r²SCAN+U predicts that VMgF<sub>4</sub> in Cmmm, No. 65 (temp. 600 K) has an ω at 50% κ<sub>ph</sub> accumulation of 124 1/cm and an ω at 90% κ<sub>ph</sub> accumulation of 281 1/cm. r²SCAN+U gives CrZnP<sub>2</sub>O<sub>7</sub> in P-1, No. 2 an rms displacement u<sub>rms</sub> of Zn along [100] at T = 298 K of 0.082 Å, an rms displacement u<sub>rms</sub> of Zn along [010] at T = 298 K of 0.079 Å, a √⟨u_c²⟩ of Zn at 298 K of 0.101 Å, an rms displacement u<sub>rms</sub> of Cr along [100] at T = 298 K of 0.083 Å, an rms displacement u<sub>rms</sub> of Cr along [010] at T = 298 K of 0.068 Å and a √⟨u_c²⟩ of Cr at 298 K of 0.108 Å.